Computed values

## TlEuBr3 (#63)
r²SCAN+rVV10 results
E_hull: 32 meV per atom
cohesive energy per atom: 3.60 eV atom⁻¹
ρ: 5.84 g/cm3
ΔEf with SOC: -1.724 eV atom⁻¹

## ThFe4Al8 (I4/mmm)
DFT (r2SCAN) results
mean Bader effective charge QB of Th: 1.43 e
mean Bader effective charge QB of Fe: -1.52 e
mean Bader effective charge QB of Al: 0.58 e

## PdPt4Sb (#2)
DFT (r2SCAN) results
dNN(Pt–Pt): 2.67 Å
shortest Pt–Sb bond length: 2.68 Å
shortest Pd–Sb bond length: 2.70 Å

## TiFeRuSn (#216)
DFT (r2SCAN) results
effective mass of electrons: 4.40 m_e

## Sc5Sb2As (#62)
DFT (r2SCAN) results
magnitude of the As quadrupole coupling constant: 34.1 MHz
highest nuclear quadrupole resonance frequency of arsenic: 17.2 MHz

## Y6SnS4 (#63)
DFT (r2SCAN) results
width of the hyperbolic region: 0.00 eV
average interband ε₂ between 800 and 2500 nm: 32

## Sc3Fe2Si3 (Cmcm)
DFT (r2SCAN) results
Sc 3d contribution to N(EF) in states per eV per Sc atom: 0.38
Fe 3d contribution to N(EF) in states per eV per Fe atom: 0.57
Si 3p contribution to N(EF) in states per eV per Si atom: 0.091

## ScRh6Al5 (#65)
DFT (r2SCAN) results
Vzz at the Sc nucleus: -0.21 ×10²¹ V/m²
(Vxx − Vyy)/Vzz at the Sc site: 0.28
magnitude of the Sc quadrupole coupling constant: 1.14 MHz
highest nuclear quadrupole resonance frequency of scandium: 0.242 MHz

## Y2Zn7Al (P-4m2)
DFT (r2SCAN) results
ρλ figure of merit along the worst transport axis: 14.4 ×10⁻¹⁶ Ω m²

## SiBiP (#156)
r²SCAN+rVV10 results
mean atomic volume: 24.8 A^3/atom

## Na2SrI2Br2 (#12)
r²SCAN+rVV10 results
Vzz at the Br nucleus: -7.90 ×10²¹ V/m²
(Vxx − Vyy)/Vzz at the Br site: 0.03
magnitude of the Br quadrupole coupling constant: 58.9 MHz
highest nuclear quadrupole resonance frequency of bromine: 29.5 MHz

## LaAg7Al5 (Imm2)
DFT (r2SCAN) results
width of the hyperbolic region: 0.00 eV
average interband ε₂ between 800 and 2500 nm: 54